First-principles data

* Ni2N (dinickel nitride) in P4/mmm, (110) surface: DFT (r2SCAN) ΔE_ads(H2O) at the r²SCAN level -0.61 eV, ΔE_ads(NH3) at the r²SCAN level -1.00 eV, r2SCAN adsorption energy difference (H2O minus NH3) 0.40 eV
* CoIr in Pmma, (001) surface, slab: large: DFT (r2SCAN) ΔE_ads(H2O) at the r²SCAN level -0.69 eV, ΔE_ads(NH3) at the r²SCAN level -1.12 eV, r2SCAN adsorption energy difference (H2O minus NH3) 0.43 eV
* WCoB in Pnma, (210) surface, slab: large: DFT (r2SCAN) ΔE_ads(H2O) at the r²SCAN level -1.06 eV, ΔE_ads(NH3) at the r²SCAN level -1.50 eV, r2SCAN adsorption energy difference (H2O minus NH3) 0.44 eV
* L12-ordered NiPt3, (111) surface: DFT (r2SCAN) ΔE_ads(H2O) at the r²SCAN level -0.69 eV, ΔE_ads(NH3) at the r²SCAN level -1.13 eV, r2SCAN adsorption energy difference (H2O minus NH3) 0.44 eV
* Co3Ir2Pt in P3m1, (0001) surface, slab: large: DFT (r2SCAN) ΔE_ads(H2O) at the r²SCAN level -0.27 eV
* CoPd in Cmcm, (111) surface: DFT (r2SCAN) ΔE_ads(H2O) at the r²SCAN level -0.61 eV, ΔE_ads(NH3) at the r²SCAN level -0.98 eV, r2SCAN adsorption energy difference (H2O minus NH3) 0.37 eV
* Ba7Ru8O32 in P1, (010) surface: DFT (r2SCAN) ΔE_ads(H2O) at the r²SCAN level -0.70 eV
* Mn2Co8Ir10B in P-6m2, (0001) surface: DFT (r2SCAN) ΔE_ads(H2O) at the r²SCAN level -0.57 eV, ΔE_ads(NH3) at the r²SCAN level -1.52 eV, r2SCAN adsorption energy difference (H2O minus NH3) 0.95 eV
* Ni26IrPt4AuGe30BAs in Pm, (011) surface, slab: large: DFT (r2SCAN) ΔE_ads(H2O) at the r²SCAN level -0.40 eV, ΔE_ads(NH3) at the r²SCAN level -1.18 eV, r2SCAN adsorption energy difference (H2O minus NH3) 0.78 eV
* NiPt in P-3m1, (0001) surface: DFT (r2SCAN) ΔE_ads(H2O) at the r²SCAN level -0.26 eV
* Mn7Co16OsSi8 in Fm-3m, (110) surface, slab: large: DFT (r2SCAN) ΔE_ads(H2O) at the r²SCAN level -0.56 eV, ΔE_ads(NH3) at the r²SCAN level -1.11 eV, r2SCAN adsorption energy difference (H2O minus NH3) 0.55 eV
* Mo6C5 in P63/mmc, (0001) surface, slab: large: DFT (r2SCAN) ΔE_ads(H2O) at the r²SCAN level -0.64 eV, ΔE_ads(NH3) at the r²SCAN level -0.99 eV, r2SCAN adsorption energy difference (H2O minus NH3) 0.35 eV
* Ni9IrPt2 in C2/m, (31-3) surface, slab: large: DFT (r2SCAN) ΔE_ads(H2O) at the r²SCAN level -0.55 eV, ΔE_ads(NH3) at the r²SCAN level -0.94 eV, r2SCAN adsorption energy difference (H2O minus NH3) 0.39 eV
* CuMnTeO6 in C2, (001) surface, slab: large: DFT (r2SCAN) ΔE_ads(H2O) at the r²SCAN level -1.14 eV, ΔE_ads(NH3) at the r²SCAN level -1.55 eV, r2SCAN adsorption energy difference (H2O minus NH3) 0.42 eV
* Ni16Pt16Ge6Si24BAs in P1, (001) surface, slab: large: DFT (r2SCAN) ΔE_ads(H2O) at the r²SCAN level -0.66 eV, ΔE_ads(NH3) at the r²SCAN level -1.46 eV, r2SCAN adsorption energy difference (H2O minus NH3) 0.80 eV
* Ir3Si2 in P-3m1, (10-11) surface, slab: large: DFT (r2SCAN) ΔE_ads(H2O) at the r²SCAN level -0.57 eV, ΔE_ads(NH3) at the r²SCAN level -1.10 eV, r2SCAN adsorption energy difference (H2O minus NH3) 0.53 eV
* ReNi2 in Immm, (010) surface, slab: large: DFT (r2SCAN) ΔE_ads(H2O) at the r²SCAN level -0.61 eV
* Nb2ReNi9 in C2/m, slab: large: DFT (r2SCAN) ΔE_ads(H2O) at the r²SCAN level -1.02 eV, ΔE_ads(NH3) at the r²SCAN level -1.35 eV, r2SCAN adsorption energy difference (H2O minus NH3) 0.33 eV
* Cu3Pt3Ru4Ir2O24 in Immm, (010) surface, slab: large: DFT (r2SCAN) ΔE_ads(H2O) at the r²SCAN level -1.43 eV, ΔE_ads(NH3) at the r²SCAN level -2.27 eV, r2SCAN adsorption energy difference (H2O minus NH3) 0.84 eV
* Co7Pt24Si in Pm-3m, (111) surface, slab: large: DFT (r2SCAN) ΔE_ads(H2O) at the r²SCAN level -0.61 eV, ΔE_ads(NH3) at the r²SCAN level -1.00 eV, r2SCAN adsorption energy difference (H2O minus NH3) 0.38 eV
* RhPt5Ge2 in P2/m, (110) surface: DFT (r2SCAN) ΔE_ads(H2O) at the r²SCAN level -0.56 eV, ΔE_ads(NH3) at the r²SCAN level -1.10 eV, r2SCAN adsorption energy difference (H2O minus NH3) 0.54 eV
* Mo25Re3 in Amm2, (100) surface, slab: large: DFT (r2SCAN) ΔE_ads(H2O) at the r²SCAN level -0.59 eV
* Cu6PtO8 in C2/m, (001) surface, slab: large: DFT (r2SCAN) ΔE_ads(H2O) at the r²SCAN level -1.04 eV, ΔE_ads(NH3) at the r²SCAN level -1.71 eV, r2SCAN adsorption energy difference (H2O minus NH3) 0.67 eV
* Ni3Pt7B in Amm2, (001) surface: DFT (r2SCAN) ΔE_ads(H2O) at the r²SCAN level -0.43 eV